Computed values

- amorphous InGaZnO4 (a-InGaZnO4), O atom (bonded to 1 In, 1 Ga and 2 Zn; to 2 In, 1 Ga and 1 Zn without the defect; 3.90 Å from the defect) at an O vacancy holding two H (charge +2; as one H on metal and a hydroxyl; the missing O was bonded to 3 In; nearest metals In at 2.0 Å, In at 2.1 Å, In at 2.3 Å, Zn at 3.1 Å and In at 3.2 Å): HSE06 on r2SCAN geometries (remark: such values missed their lab check; a learned potential made the glass) quadrupole coupling C_Q of ¹⁷O -3.87 MHz